DFT results

Al3 Cu4 Ga1 in P4/mmm by MACE-MPA-0 (machine-learned potential) → E_form -0.11 eV per atom
Cd1 F6 Na1 Sc1 in P3 by HSE06 → E_form -3.22 eV per atom